non-crystalline In–Ga–Zn oxide with [In]:[Ga]:[Zn] = 2:3:1, O atom (neighbours Zn at 2.03 Å (which has 5 O), In at 2.11 Å (6 O), In at 2.12 Å (5 O), In at 2.34 Å (6 O)), non-defective cell, melt-quench realization 7, spectrum broadened by 1 eV, photon energies calibrated using the experimental ZnO peak
functional: r²SCAN with a full core hole
remark: such values missed their lab check; a learned potential made the glass
photon energy at which the O K-edge absorption cross section first reaches 0.25 Mb: 531.61 eV
normalized first moment of the O K-edge XAS spectrum over 528–548 eV: 538.25 eV
energy position of peak 1 of 3 in the O K-edge X-ray absorption near-edge structure: 533.2 eV
O K-edge XAS peak position (peak 2 of 3): 538.3 eV
O K-edge absorption peak energy (3rd of 3 peaks): 545.1 eV

amorphous In-Zn-O with In:Zn = 5:1, O atom (of those within 4 Å) whose 1s level changes most at an O vacancy (charge +2)
functional: r²SCAN with a full core hole
remark: such values missed their lab check; a learned potential made the glass; some sites aren't minima in HSE06; some sites include a lasting rearrangement of the glass
mean of 34 site-resolved O K-edge NEXAFS onsets (threshold of 0.25 Mb, spectra broadened by 1 eV and calibrated to the experimental peak of ZnO): 531.22 eV
34-site minimum of the O K-shell photoabsorption threshold E$_{th}$ (0.25 Mb crossing, 1 eV smearing, calibrated to the experimental ZnO peak position): 530.05 eV
onset energy E$_{onset}$ of the O K absorption edge at 0.25 Mb (largest of 34 site values, 1 eV broadening, calibrated against the measured ZnO peak): 531.79 eV
standard deviation (1σ) of the O K-edge absorption onset over 34 sites: 0.35 eV
onset energy of oxygen K-shell absorption (0.25 Mb crossing, 1 eV spectral broadening, calibrated with the measured ZnO peak, average of the 4 atoms with bonds to 2 In and 1 Zn): 531.25 eV
mean O K-edge absorption onset over the 7 sites bonded to 3 In (cross-section threshold 0.25 Mb, 1 eV broadening, calibrated to the measured ZnO peak): 530.80 eV

amorphous InGaZnO4 (cooled at 270 K/ps), O atom (neighbours Zn at 2.01 Å (which has 4 O), Zn at 2.06 Å (4 O), In at 2.21 Å (5 O), In at 2.22 Å (5 O)), defect-free, quenched sample 8, 1 eV broadening, energy scale calibrated to ZnO's measured peak
functional: r²SCAN with half a core hole
remark: such values missed their lab check; a learned potential made the glass
photon energy at which the O K-edge absorption cross section first reaches 0.25 Mb: 531.68 eV
normalized first moment of the O K-edge XAS spectrum over 528–548 eV: 538.30 eV
energy position of peak 1 of 3 in the O K-edge X-ray absorption near-edge structure: 533.9 eV
O K-edge XAS peak position (peak 2 of 3): 536.7 eV
O K-edge absorption peak energy (3rd of 3 peaks): 542.3 eV

amorphous In-Zn oxide (In:Zn = 1:2), O atom (neighbours Zn at 1.86 Å (which has 3 O), Zn at 1.90 Å (4 O), Zn at 1.94 Å (4 O); 3.28 Å from the defect) at an O vacancy (charge 0; the missing O was bonded to 1 In and 3 Zn; nearest metals In at 1.3 Å, Zn at 1.7 Å, Zn at 2.4 Å, Zn at 2.6 Å and Zn at 3.5 Å), 1 eV broadening, energy scale calibrated to ZnO's measured peak
functional: LAK with a full core hole on r²SCAN geometries
remark: such values missed their lab check; a learned potential made the glass
photon energy at which the O K-edge absorption cross section first reaches 0.25 Mb: 531.09 eV
normalized first moment of the O K-edge XAS spectrum over 528–548 eV: 538.35 eV
energy position of peak 1 of 3 in the O K-edge X-ray absorption near-edge structure: 536.6 eV
O K-edge XAS peak position (peak 2 of 3): 541.6 eV
O K-edge absorption peak energy (3rd of 3 peaks): 545.5 eV

amorphous In-Ga-Zn oxide (In:Ga:Zn = 1:2:1), O atom (neighbours Ga at 1.80 Å (which has 4 O), Zn at 1.89 Å (4 O), In at 2.05 Å (5 O)), defect-free, quenched sample 5, rearranged to a lower form, 1 eV broadening, energy scale calibrated to ZnO's measured peak
functional: r²SCAN with a full core hole
remark: such values missed their lab check; a learned potential made the glass
photon energy at which the O K-edge absorption cross section first reaches 0.25 Mb: 532.05 eV
normalized first moment of the O K-edge XAS spectrum over 528–548 eV: 538.84 eV
energy position of peak 1 of 2 in the O K-edge X-ray absorption near-edge structure: 534.7 eV
O K-edge XAS peak position (peak 2 of 2): 538.9 eV

amorphous In-Zn-O with In:Zn = 1:1, O atom (of a hydroxyl; neighbours In at 2.07 Å (which has 5 O), In at 2.30 Å (6 O), In at 2.47 Å (6 O); H at 1.010 Å; 1.01 Å from the defect) at interstitial H (charge +1; as a hydroxyl; nearest metals In at 2.6 Å, Zn at 2.6 Å, In at 2.6 Å, In at 2.7 Å and In at 3.2 Å), 1 eV line broadening, absolute energy scale set by the measured peak of ZnO
functional: r²SCAN with half a core hole
remark: such values missed their lab check; a learned potential made the glass
photon energy at which the O K-edge absorption cross section first reaches 0.25 Mb: 532.27 eV
normalized first moment of the O K-edge XAS spectrum over 528–548 eV: 540.11 eV
energy position of peak 1 of 2 in the O K-edge X-ray absorption near-edge structure: 535.4 eV
O K-edge XAS peak position (peak 2 of 2): 541.9 eV

amorphous In-Ga-O with In:Ga = 1:2, O atom (neighbours Ga at 1.94 Å (which has 5 O), In at 2.20 Å (6 O), In at 2.22 Å (5 O), In at 2.46 Å (5 O); 1.55 Å from the defect) at an O vacancy (charge 0; the missing O was bonded to 2 In and 1 Ga; nearest metals Ga at 1.6 Å, In at 1.7 Å, In at 2.7 Å, In at 2.9 Å and Ga at 3.4 Å), 1 eV line broadening, absolute energy scale set by the measured peak of ZnO
functional: r²SCAN with half a core hole
remark: such values missed their lab check; a learned potential made the glass
photon energy at which the O K-edge absorption cross section first reaches 0.25 Mb: 530.62 eV
normalized first moment of the O K-edge XAS spectrum over 528–548 eV: 538.64 eV
energy position of peak 1 of 5 in the O K-edge X-ray absorption near-edge structure: 531.5 eV
O K-edge XAS peak position (peak 2 of 5): 534.7 eV
O K-edge absorption peak energy (3rd of 5 peaks): 537.0 eV
O K-edge XAS peak position (4th of 5 peaks): 539.4 eV

non-crystalline In–Ga–Zn oxide with [In]:[Ga]:[Zn] = 3:1:1, random O atom, defects: none
functional: r²SCAN with half a core hole
remark: such values missed their lab check; a learned potential made the glass
onset energy of oxygen K-shell absorption (0.25 Mb crossing, 1 eV spectral broadening, calibrated with the measured ZnO peak, average of the 5 atoms with bonds to 2 In and 2 Zn): 531.55 eV
mean O K-edge absorption onset over the 9 sites bonded to 3 In (cross-section threshold 0.25 Mb, 1 eV broadening, calibrated to the measured ZnO peak): 531.12 eV
onset energy of oxygen K-shell absorption (0.25 Mb crossing, 1 eV spectral broadening, calibrated with the measured ZnO peak, average of the 9 atoms with bonds to 3 In and 1 Ga): 531.86 eV
onset energy of oxygen K-shell absorption (0.25 Mb crossing, 1 eV spectral broadening, calibrated with the measured ZnO peak, average of the 5 atoms with bonds to 3 In and 1 Zn): 531.75 eV
mean O K-edge absorption onset over the 6 sites bonded to 4 In (cross-section threshold 0.25 Mb, 1 eV broadening, calibrated to the measured ZnO peak): 531.43 eV
normalized first moment of the O K-edge absorption spectrum over 528–548 eV (1 eV broadening, calibrated to the measured ZnO peak, 64-site average): 538.61 eV

non-crystalline In–Ga–Zn oxide with [In]:[Ga]:[Zn] = 5:1:3, O atom (neighbours Zn at 1.92 Å (which has 4 O), In at 2.06 Å (5 O), In at 2.18 Å (5 O), In at 2.59 Å (4 O); 3.6 Å from the defect) at an O vacancy (charge 0; the missing O was bonded to 2 In, 1 Ga and 1 Zn; nearest metals In at 1.7 Å, In at 1.9 Å, Zn at 2.6 Å, Ga at 3.2 Å and Ga at 3.3 Å), 1 eV line broadening, absolute energy scale set by the measured peak of ZnO
functional: LAK with a full core hole on r²SCAN geometries
remark: such values missed their lab check; a learned potential made the glass
photon energy at which the O K-edge absorption cross section first reaches 0.25 Mb: 530.83 eV
normalized first moment of the O K-edge XAS spectrum over 528–548 eV: 538.47 eV
energy position of peak 1 of 4 in the O K-edge X-ray absorption near-edge structure: 534.0 eV
O K-edge XAS peak position (peak 2 of 4): 537.7 eV
O K-edge absorption peak energy (3rd of 4 peaks): 540.6 eV
O K-edge XAS peak position (4th of 4 peaks): 545.3 eV

non-crystalline In–Ga–Zn oxide with [In]:[Ga]:[Zn] = 2:1:3, O atom (neighbours Ga at 1.88 Å (which has 4 O), Ga at 1.90 Å (5 O), Zn at 1.96 Å (4 O)), non-defective cell, melt-quench realization 3, spectrum broadened by 1 eV, photon energies calibrated using the experimental ZnO peak
functional: r²SCAN with half a core hole
remark: such values missed their lab check; a learned potential made the glass
photon energy at which the O K-edge absorption cross section first reaches 0.25 Mb: 532.16 eV
normalized first moment of the O K-edge XAS spectrum over 528–548 eV: 539.18 eV
energy position of peak 1 of 2 in the O K-edge X-ray absorption near-edge structure: 534.7 eV
O K-edge XAS peak position (peak 2 of 2): 539.2 eV

amorphous In-Ga-Zn oxide (In:Ga:Zn = 4:2:3), O atom (neighbours Ga at 1.82 Å (which has 4 O), In at 2.06 Å (5 O), Zn at 2.11 Å (5 O)), defect-free, quenched sample 6, 1 eV broadening, energy scale calibrated to ZnO's measured peak
functional: r²SCAN with half a core hole
remark: such values missed their lab check; a learned potential made the glass
photon energy at which the O K-edge absorption cross section first reaches 0.25 Mb: 531.41 eV
normalized first moment of the O K-edge XAS spectrum over 528–548 eV: 538.88 eV
energy position of peak 1 of 4 in the O K-edge X-ray absorption near-edge structure: 533.8 eV
O K-edge XAS peak position (peak 2 of 4): 535.4 eV
O K-edge absorption peak energy (3rd of 4 peaks): 537.6 eV
O K-edge XAS peak position (4th of 4 peaks): 545.4 eV

amorphous Ga-Zn-O with Ga:Zn = 1:1, O atom (of a hydroxyl; neighbours Ga at 1.88 Å (which has 5 O), Zn at 2.12 Å (4 O); H at 0.970 Å; 0.97 Å from the defect) at interstitial H (charge +1; as a hydroxyl; nearest metals Ga at 2.4 Å, Zn at 2.7 Å, Ga at 2.8 Å, Zn at 2.8 Å and Ga at 3.4 Å), 1 eV line broadening, absolute energy scale set by the measured peak of ZnO
functional: LAK with a full core hole on r²SCAN geometries
remark: such values missed their lab check; a learned potential made the glass
photon energy at which the O K-edge absorption cross section first reaches 0.25 Mb: 533.65 eV
normalized first moment of the O K-edge XAS spectrum over 528–548 eV: 539.14 eV
energy position of peak 1 of 2 in the O K-edge X-ray absorption near-edge structure: 536.0 eV
O K-edge XAS peak position (peak 2 of 2): 540.5 eV

amorphous In-Zn-O with In:Zn = 1:5, O atom (neighbours Zn at 1.92 Å (which has 4 O), Zn at 1.94 Å (4 O), Zn at 2.04 Å (4 O), Zn at 2.11 Å (5 O)), non-defective cell, melt-quench realization 5, spectrum broadened by 1 eV, photon energies calibrated using the experimental ZnO peak
functional: r²SCAN with a full core hole
remark: such values missed their lab check; a learned potential made the glass
photon energy at which the O K-edge absorption cross section first reaches 0.25 Mb: 531.98 eV
normalized first moment of the O K-edge XAS spectrum over 528–548 eV: 538.64 eV
energy position of peak 1 of 2 in the O K-edge X-ray absorption near-edge structure: 534.1 eV
O K-edge XAS peak position (peak 2 of 2): 545.7 eV

amorphous Ga-Zn-O with Ga:Zn = 1:5, O atom (neighbours Ga at 1.77 Å (which has 3 O), Zn at 1.96 Å (4 O), Zn at 2.02 Å (4 O); 1.86 Å from the defect) at an O vacancy (charge +2; the missing O was bonded to 1 Ga and 2 Zn; nearest metals Zn at 2.0 Å, Ga at 2.0 Å, Zn at 2.5 Å, Zn at 3.2 Å and Ga at 3.2 Å), 1 eV line broadening, absolute energy scale set by the measured peak of ZnO
functional: LAK with a full core hole on r²SCAN geometries
remark: such values missed their lab check; a learned potential made the glass
photon energy at which the O K-edge absorption cross section first reaches 0.25 Mb: 530.74 eV
normalized first moment of the O K-edge XAS spectrum over 528–548 eV: 538.57 eV
energy position of peak 1 of 5 in the O K-edge X-ray absorption near-edge structure: 532.2 eV
O K-edge XAS peak position (peak 2 of 5): 534.3 eV
O K-edge absorption peak energy (3rd of 5 peaks): 537.3 eV
O K-edge XAS peak position (4th of 5 peaks): 543.0 eV

amorphous Ga-Zn-O with Ga:Zn = 2:1, O atom (neighbours Zn at 1.81 Å (which has 4 O), Zn at 1.84 Å (4 O), Zn at 1.91 Å (5 O)), non-defective cell, melt-quench realization 2, spectrum broadened by 1 eV, photon energies calibrated using the experimental ZnO peak
functional: r²SCAN with a full core hole
remark: such values missed their lab check; a learned potential made the glass
photon energy at which the O K-edge absorption cross section first reaches 0.25 Mb: 531.53 eV
normalized first moment of the O K-edge XAS spectrum over 528–548 eV: 539.19 eV
energy position of peak 1 of 4 in the O K-edge X-ray absorption near-edge structure: 535.0 eV
O K-edge XAS peak position (peak 2 of 4): 537.7 eV
O K-edge absorption peak energy (3rd of 4 peaks): 539.7 eV
O K-edge XAS peak position (4th of 4 peaks): 545.5 eV

amorphous In-Ga-Zn oxide (In:Ga:Zn = 2:1:2), O atom (neighbours Zn at 2.01 Å (which has 4 O), In at 2.10 Å (4 O), In at 2.23 Å (5 O), In at 2.28 Å (6 O)), defect-free, quenched sample 6, 1 eV broadening, energy scale calibrated to ZnO's measured peak
functional: r²SCAN with half a core hole
remark: such values missed their lab check; a learned potential made the glass
photon energy at which the O K-edge absorption cross section first reaches 0.25 Mb: 531.41 eV
normalized first moment of the O K-edge XAS spectrum over 528–548 eV: 538.48 eV
energy position of peak 1 of 3 in the O K-edge X-ray absorption near-edge structure: 533.9 eV
O K-edge XAS peak position (peak 2 of 3): 539.0 eV
O K-edge absorption peak energy (3rd of 3 peaks): 544.1 eV

non-crystalline In–Ga–Zn oxide with [In]:[Ga]:[Zn] = 1:4:1, O atom (of a hydroxyl; neighbours Ga at 1.86 Å (which has 4 O), Zn at 2.02 Å (5 O); H at 0.969 Å; 0.97 Å from the defect) at interstitial H (charge +1; as a hydroxyl; nearest metals Ga at 2.3 Å, Zn at 2.5 Å, Ga at 2.5 Å, Ga at 2.5 Å and Zn at 2.8 Å), 1 eV line broadening, absolute energy scale set by the measured peak of ZnO
functional: r²SCAN with half a core hole
remark: such values missed their lab check; a learned potential made the glass
photon energy at which the O K-edge absorption cross section first reaches 0.25 Mb: 534.42 eV
normalized first moment of the O K-edge XAS spectrum over 528–548 eV: 540.33 eV
energy position of peak 1 of 3 in the O K-edge X-ray absorption near-edge structure: 537.1 eV
O K-edge XAS peak position (peak 2 of 3): 539.4 eV
O K-edge absorption peak energy (3rd of 3 peaks): 542.8 eV

amorphous In-Ga-O with In:Ga = 2:1, O atom (neighbours In at 2.08 Å (which has 6 O), In at 2.11 Å (6 O), In at 2.14 Å (5 O), In at 2.32 Å (6 O)), non-defective cell, melt-quench realization 2, spectrum broadened by 1 eV, photon energies calibrated using the experimental ZnO peak
functional: LAK with a full core hole on r²SCAN geometries
remark: such values missed their lab check; a learned potential made the glass
photon energy at which the O K-edge absorption cross section first reaches 0.25 Mb: 531.88 eV
normalized first moment of the O K-edge XAS spectrum over 528–548 eV: 538.53 eV
energy position of peak 1 of 3 in the O K-edge X-ray absorption near-edge structure: 533.3 eV
O K-edge XAS peak position (peak 2 of 3): 535.6 eV
O K-edge absorption peak energy (3rd of 3 peaks): 540.1 eV

amorphous Ga-Zn-O with Ga:Zn = 5:1, O atom (neighbours Ga at 1.89 Å (which has 4 O), Ga at 1.92 Å (5 O), Ga at 1.94 Å (5 O)), non-defective cell, melt-quench realization 7, spectrum broadened by 1 eV, photon energies calibrated using the experimental ZnO peak
functional: LAK with a full core hole on r²SCAN geometries
remark: such values missed their lab check; a learned potential made the glass
photon energy at which the O K-edge absorption cross section first reaches 0.25 Mb: 532.69 eV
normalized first moment of the O K-edge XAS spectrum over 528–548 eV: 538.77 eV
energy position of peak 1 of 3 in the O K-edge X-ray absorption near-edge structure: 534.1 eV
O K-edge XAS peak position (peak 2 of 3): 539.1 eV
O K-edge absorption peak energy (3rd of 3 peaks): 545.2 eV

non-crystalline In–Ga–Zn oxide with [In]:[Ga]:[Zn] = 3:2:1, O atom (neighbours Ga at 1.91 Å (which has 5 O), Zn at 1.97 Å (4 O), Ga at 1.98 Å (4 O), In at 2.23 Å (6 O); 2.34 Å from the defect) at an O vacancy (charge 0; the missing O was bonded to 1 In, 2 Ga and 1 Zn; nearest metals In at 1.6 Å, Ga at 1.6 Å, Ga at 2.7 Å, Zn at 3.1 Å and Ga at 3.2 Å), 1 eV line broadening, absolute energy scale set by the measured peak of ZnO
functional: LAK with a full core hole on r²SCAN geometries
remark: such values missed their lab check; a learned potential made the glass; the structure isn't a minimum in HSE06
photon energy at which the O K-edge absorption cross section first reaches 0.25 Mb: 532.34 eV
normalized first moment of the O K-edge XAS spectrum over 528–548 eV: 538.79 eV
energy position of peak 1 of 3 in the O K-edge X-ray absorption near-edge structure: 534.8 eV
O K-edge XAS peak position (peak 2 of 3): 537.6 eV
O K-edge absorption peak energy (3rd of 3 peaks): 540.1 eV

amorphous Ga2O3, O atom (neighbours Ga at 1.82 Å (which has 5 O), Ga at 1.92 Å (5 O), Ga at 1.98 Å (5 O); 2.2 Å from the defect) at an O vacancy (charge 0; the missing O was bonded to 3 Ga; nearest metals Ga at 1.4 Å, Ga at 1.5 Å, Ga at 2.8 Å, Ga at 3.2 Å and Ga at 3.3 Å), 1 eV broadening, energy scale calibrated to ZnO's measured peak
functional: LAK with a full core hole on r²SCAN geometries
remark: such values missed their lab check; a learned potential made the glass
photon energy at which the O K-edge absorption cross section first reaches 0.25 Mb: 533.01 eV
normalized first moment of the O K-edge XAS spectrum over 528–548 eV: 538.98 eV
energy position of peak 1 of 3 in the O K-edge X-ray absorption near-edge structure: 534.9 eV
O K-edge XAS peak position (peak 2 of 3): 538.6 eV
O K-edge absorption peak energy (3rd of 3 peaks): 540.9 eV

amorphous In-Ga-O with In:Ga = 1:5, O atom (neighbours Ga at 1.82 Å (which has 4 O), Ga at 1.89 Å (5 O), In at 2.14 Å (6 O)), non-defective cell, melt-quench realization 6, spectrum broadened by 1 eV, photon energies calibrated using the experimental ZnO peak
functional: r²SCAN with half a core hole
remark: such values missed their lab check; a learned potential made the glass
photon energy at which the O K-edge absorption cross section first reaches 0.25 Mb: 532.57 eV
normalized first moment of the O K-edge XAS spectrum over 528–548 eV: 539.28 eV
energy position of peak 1 of 3 in the O K-edge X-ray absorption near-edge structure: 534.4 eV
O K-edge XAS peak position (peak 2 of 3): 536.4 eV
O K-edge absorption peak energy (3rd of 3 peaks): 538.9 eV

non-crystalline In–Ga–Zn oxide with [In]:[Ga]:[Zn] = 10:1:1, O atom (neighbours In at 2.08 Å (which has 5 O), In at 2.22 Å (5 O), In at 2.25 Å (5 O), In at 2.36 Å (6 O)), non-defective cell, melt-quench realization 5, spectrum broadened by 1 eV, photon energies calibrated using the experimental ZnO peak
functional: r²SCAN with half a core hole
remark: such values missed their lab check; a learned potential made the glass
photon energy at which the O K-edge absorption cross section first reaches 0.25 Mb: 531.24 eV
normalized first moment of the O K-edge XAS spectrum over 528–548 eV: 538.15 eV
energy position of peak 1 of 3 in the O K-edge X-ray absorption near-edge structure: 533.3 eV
O K-edge XAS peak position (peak 2 of 3): 536.8 eV
O K-edge absorption peak energy (3rd of 3 peaks): 539.9 eV

non-crystalline In–Ga–Zn oxide with [In]:[Ga]:[Zn] = 3:1:2, O atom (neighbours Zn at 1.98 Å (which has 4 O), Zn at 1.99 Å (5 O), In at 2.12 Å (6 O), In at 2.26 Å (5 O)), non-defective cell, melt-quench realization 6, spectrum broadened by 1 eV, photon energies calibrated using the experimental ZnO peak
functional: r²SCAN with half a core hole
remark: such values missed their lab check; a learned potential made the glass
photon energy at which the O K-edge absorption cross section first reaches 0.25 Mb: 531.77 eV
normalized first moment of the O K-edge XAS spectrum over 528–548 eV: 538.54 eV
energy position of peak 1 of 3 in the O K-edge X-ray absorption near-edge structure: 535.3 eV
O K-edge XAS peak position (peak 2 of 3): 537.1 eV
O K-edge absorption peak energy (3rd of 3 peaks): 543.0 eV

amorphous In-Zn-O with In:Zn = 2:1, O atom (neighbours In at 2.15 Å (which has 6 O), In at 2.17 Å (5 O), In at 2.28 Å (6 O), In at 2.37 Å (5 O); 2.5 Å from the defect) at an O vacancy (charge +2; the missing O was bonded to 3 In; nearest metals In at 2.3 Å, In at 2.7 Å, In at 2.8 Å, Zn at 2.9 Å and Zn at 3.0 Å), 1 eV line broadening, absolute energy scale set by the measured peak of ZnO
functional: r²SCAN with a full core hole
remark: such values missed their lab check; a learned potential made the glass; includes a lasting rearrangement of the glass
photon energy at which the O K-edge absorption cross section first reaches 0.25 Mb: 531.11 eV
normalized first moment of the O K-edge XAS spectrum over 528–548 eV: 538.13 eV
energy position of peak 1 of 3 in the O K-edge X-ray absorption near-edge structure: 533.5 eV
O K-edge XAS peak position (peak 2 of 3): 537.7 eV
O K-edge absorption peak energy (3rd of 3 peaks): 539.4 eV

amorphous In-Ga-O with In:Ga = 1:1, O atom (neighbours Ga at 1.89 Å (which has 4 O), Ga at 1.93 Å (4 O), Ga at 1.94 Å (4 O); 2.34 Å from the defect) at an O vacancy (charge 0; the missing O was bonded to 2 In and 2 Ga; nearest metals In at 2.0 Å, Ga at 2.0 Å, Ga at 2.4 Å, In at 2.9 Å and In at 3.4 Å), 1 eV line broadening, absolute energy scale set by the measured peak of ZnO
functional: LAK with a full core hole on r²SCAN geometries
remark: such values missed their lab check; a learned potential made the glass
photon energy at which the O K-edge absorption cross section first reaches 0.25 Mb: 532.42 eV
normalized first moment of the O K-edge XAS spectrum over 528–548 eV: 538.39 eV
energy position of peak 1 of 3 in the O K-edge X-ray absorption near-edge structure: 534.5 eV
O K-edge XAS peak position (peak 2 of 3): 537.7 eV
O K-edge absorption peak energy (3rd of 3 peaks): 542.1 eV